Calculated properties

We ran transition-state theory on r2SCAN+rVV10 on the reaction O-H* + Mo(cht)(CO)3 → O-Mo(CO)3(cht·H)* (Mo(cht)(CO)3 = tricarbonyl(cycloheptatriene)molybdenum) at a full inhibitor layer of acetic acid (bound by AcOH + OH* → C2H3O2* + H2O; 3.4 per nm²), less one molecule per cell, on amorphous SiO2 with 4.1 OH per nm² (1.45 nm² cell, gas at 10 Pa) (remark: not checked against measurements; one patch of a glass that a learned potential made; the product can fall back, so it assumes a further step that takes 1 s; the slab has a lower form; with estimated vibrations) and found that its log10(r_net / s⁻¹) per site at 150 °C, competing reactions neglected is -10.6, its log10(r_net / s⁻¹) per site at 250 °C, competing reactions neglected is -11.3 and its log10(r_net / s⁻¹) per site at 350 °C, competing reactions neglected is -11.8.